Computed values

1. WMo<sub>3</sub>S<sub>3</sub>Te<sub>5</sub> (Pm), neutral Mo vacancy (site 3 of 3), supercell size: 24 atoms: r2SCAN0 calculated largest E<sub>g</sub> near the Fermi energy 0.974 eV, calculated HOMO-LUMO gap 0.974 eV
2. InGa<sub>6</sub>Sb<sub>7</sub> (Cm), neutral In on the Ga site (site 5 of 6), 42-atom supercell, referenced to the pure elements: DFT-PBEsol (remark: doubtful: it relaxed to a cell whose proportions differ from the given one's by over 8%) defect formation enthalpy ΔH<sub>f</sub> 0.16 eV
3. CdHgSe<sub>2</sub> (C2/c): DFT (r2SCAN) harmonic average of the effective mass of holes over crystal directions 0.623 m0
4. V<sub>15</sub>Rh (Pm-3m), substitutional Ti on the vanadium site (site 4 of 4), 1 in every 30 substituted: SOGGA electronic density of states near the Fermi level (within about 0.4 eV) 1.446 states/eV per atom
5. MgLa2InN (P4/mmm), neutral Mg vacancy, 30-atom cell: DFT-PBEsol electronic density of states near the Fermi level (within about 0.4 eV) 0.568 states/eV per atom
6. HgGeTe (P3m1): MS-PBEl (remark: doubtful: it includes the strain energy of another functional's geometry) formation energy per atom -0.02 eV per atom
7. YHOSe(100) surface (P2<sub>1</sub>/m), 15.4 Å thick: DFT (r2SCAN) calculated E<sub>g</sub>^dir 2.986 eV
8. indium bismuthide (P4/nmm), substitutional Al on the In site, 1 in every 16 substituted: hybrid DFT (HSE06) electronic density of states near the Fermi level (within about 0.4 eV) 0.280 states/eV per atom